Calculated properties

the gas-phase dissociative electron attachment e⁻ + NbCl4(OSiMe3) → NbCl3(OSiMe3) + Cl⁻ by B2GP-PLYP-D3(BJ)//ωB97X-D3(BJ) (remark: not checked against measurements) => thermochemical threshold at 0 K -0.20 eV
bare Ru(0001), band of the Ru-C stretch of CH bonded to two C and Ru (mixed with the skeletal bend at CH bonded to two C and Ru; one mode per cell) at the reacting site before the step C5H5* → C5H4* + H* (earlier: Cp is adsorbed alone), 1.0 nm² cell by rev-vdW-DF2 => mean bond distance of the stretching bonds 2.180 angstrom
dissociation step *Ir(CH$_{2}$CHCH$_{2}$)$_{3}$ → *Ir(CH$_{2}$CHCH$_{2}$)$_{2}$ + *CH$_{2}$CHCH$_{2}$ on H/Ir(211) with 5.5 H atoms per nm² already on the surface, A = 1.82 nm² by optB88-vdW//rev-vdW-DF2 (remark: the same calculation in rev-vdW-DF2 missed its lab check on clean surfaces' barriers; any barrier to entering the layer is left out) => saddle-point energy with respect to the gaseous reactant -3.13 eV
the aqueous cleavage of the Sc-O bond of ScF2(H2O)-OSc(OH)2(H2O) (a cluster model of Sc2O3) by HF2⁻, 3 further explicit waters, etchant at 1 mol/L, a path on which the metal first binds the new group by ωB97M-V/SMD//B3LYP-D4 (remark: this method missed its lab check; includes the metal's uptake of water; the metal may hold too few waters; forms with a further bridge, which can be much lower, were left out) => ΔE$_{elec}$ of I3 relative to the reactant asymptote, bond intact and a new group other than water on the metal -204.3 kJ/mol, electronic energy of TS4 (Sc–O bond cleavage) relative to the separated reactants -191.4 kJ/mol, electronic energy ΔE of the product complex referenced to the free reactants -208.5 kJ/mol
cubic boron nitride, C replacing N next to S replacing N, global-minimum configuration found for each charge state by r²SCAN (remark: not checked against measurements) => relaxation volume ΔV$_{rel}$ of the 0 charge state 11.1 Å3, biaxial strain coefficient of the defect formation energy ((001) plane, tensile positive), lowest value over all orientations, charge state 0 -426 meV/%, largest (most positive or least negative) strain derivative of the formation energy among defect orientations, (001) biaxial tension, q = 0 -424 meV/%, rate of change of the formation energy with uniaxial-stress tensile strain along [110], q = 0, lowest value over orientations -218 meV/%, rate of change of the formation energy with uniaxial-stress tensile strain along [110], q = 0, highest value over orientations -209 meV/%
near-interface N_O plus H in an a-Al$_{2}$O$_{3}$/a-In$_{3}$GaZn$_{2}$O$_{8}$ stack, in the amorphous In$_{3}$GaZn$_{2}$O$_{8}$, 6.9 Å away from interface 1 by r²SCAN (remark: one site in one model; includes a wider rearrangement of the stack; an unsure charge correction; its depth differs with its charge; not checked against measurements) => H binding energy at fixed charge state q = +5 (free-atom reference, positive = bound) 4.06 eV, energy released on binding a free H atom, with the Fermi level at the valence-band maximum of amorphous In$_{3}$GaZn$_{2}$O$_{8}$ 4.71 eV, E$_{bind}$ of H (isolated-atom reference, positive = stable against loss of the atom), E$_{F}$ at mid-gap of amorphous In$_{3}$GaZn$_{2}$O$_{8}$ 4.12 eV
the reactant complex of the gas-phase protolysis Cu(P(CH3)3)(acac) + N2H4 → Cu(P(CH3)3)(NH2NH) + Hacac, singlet; Hacac: acetylacetone (enol), acac: acetylacetonate by PW6B95-D3(BJ)//ωB97X-D3(BJ) (remark: not checked against measurements) => ΔH_298 with respect to the isolated reactants -40.3 kJ/mol
aqueous conversion of [WO(C6H4O2)2(OH)]⁻ (distorted octahedral, singlet, ligand bound by 4 phenolic O) to [WO2(C6H4O2)(C6H5O2)(H2O)]⁻ (octahedral, singlet, ligand bound by 3 phenolic O, protonated at phenolic O), balanced by liquid water; ligand, in any protonation state: catecholate by ωB97M-V/SMD//B3LYP-D4 with no outer waters (remark: not checked against measurements) => standard-state Gibbs free energy change (25 °C) 10.9 kJ/mol
pristine α-Al$_{2}$O$_{3}$(0001), surface Al atom (bonded to 3 O, and to N of the adsorbate; 0.4 Å above the adsorbate-free surface's top heavy atom; Al-O 1.72 to 1.73 Å, Al-adsorbate N 1.99 Å) beside intact adsorbed Ta(NMe2)5, adsorption density 0.73 nm⁻² by r2SCAN ΔSCF on r2SCAN+rVV10 geometries (remark: its lab check passed, but had no case like this; partly dissociated, with a bond stretched by over 18%; at best metastable, as a reacted form is lower) => Al 2p3/2 BE shift from the substrate signal -0.68 eV, Al 2p3/2 CLS in the initial-state approximation, relative to the substrate peak -0.80 eV, relaxation contribution to the Al 2p3/2 chemical shift with respect to the substrate peak 0.12 eV
MgO (space group Fm-3m), Sc on Mg's site, charge +1, atom: O with 1 Sc at 2.10 Å and 5 Mg at 2.12 to 2.14 Å, 2.1 Å from the defect by PBEsol ΔSCF on r2SCAN geometries (remark: such values missed their lab check) => binding-energy shift of the O 1s photoemission peak from its position in the defect-free material 0.66 eV
H$_{2}$* → 2 H* on CH$_{2}$CHCH$_{2}$-precovered Rh(211) (2.8 CH$_{2}$CHCH$_{2}$/nm²), A = 1.07 nm² by RPBE//rev-vdW-DF2 (remark: not checked against measurements; an adsorbed state may be short-lived; it may split as it lands) => surface reaction energy ΔE, each adsorbate in its own cell -0.47 eV
amorphous Ga-Zn oxide (Ga:Zn = 1:1), Ga atom (bonded to 4 O at 1.82 to 1.89 Å) (the higher in coupling of 2 such), defect-free, quenched sample 7 by r2SCAN with semicore states (remark: such values missed their lab check; a learned potential made the glass) => quadrupole interaction constant C_Q of the ⁷¹Ga nucleus -13.8 MHz
pre-reactive complex in the gas-phase reaction of GaF$_{3}$ with CH$_{3}$C(O)OH forming Ga(CH$_{3}$C(O)O)F$_{2}$ and HF, spin singlet by PW6B95-D3(BJ)//ωB97X-D3(BJ) (remark: not checked against measurements) => ΔH_298 with respect to the isolated reactants -151.1 kJ/mol
amorphous Hf2Si2O5N2, reaction Si-O + HCl → Si-Cl + H-O of one molecule with one Si-O bond, at one 1.6 Å bond picked for a low transition state and for a low product, with the attacked Si bonded to 3 O and 1 N, and the leaving O to 1 Si and 1 Hf at an angle of 137° to the bond by PBE0-D3(BJ) on r2SCAN+rVV10 geometries (remark: a learned potential made the glass) => calculated zone-center band gap of the bare supercell before adding the molecule 4.96 eV, calculated supercell band gap at Γ with the unreacted molecule nearby 4.98 eV
hydroxylated (0001) slab of hexagonal La$_{2}$O$_{3}$ bearing 10.0 OH per square nanometer of surface, reaction O-H* + AlEt3 → O-AlEt2* + C2H6 (first ligand exchange), surface supercell of 1.20 nm² by transition-state theory on rev-vdW-DF2//r2SCAN+rVV10 (remark: r2SCAN+rVV10 missed its lab check on barriers) => log10 k (s⁻¹) for barrier crossing from the adsorbed state, 100 °C 5.1, log10 k (s⁻¹) for barrier crossing from the adsorbed state, 200 °C 6.6, log10 k (s⁻¹) for barrier crossing from the adsorbed state, 300 °C 7.6, log10 k (s⁻¹) for barrier crossing from the adsorbed state, 400 °C 8.3
gaseous Mo(NMe2)4, name: tetrakis(dimethylamido)molybdenum by G0W0@ωB97X-D3(BJ)//ωB97X-D3(BJ) (remark: not checked against measurements) => ionisation energy of occupied level 1, counted from the highest, degenerate levels grouped 5.4 eV, ionisation energy of occupied level 2, counted from the highest, degenerate levels grouped 7.7 eV, ionisation energy of occupied level 3, counted from the highest, degenerate levels grouped 8.0 eV, ionisation energy of occupied level 4, counted from the highest, degenerate levels grouped 9.5 eV, ionisation energy of occupied level 5, counted from the highest, degenerate levels grouped 11.1 eV, ionisation energy of occupied level 6, counted from the highest, degenerate levels grouped 11.5 eV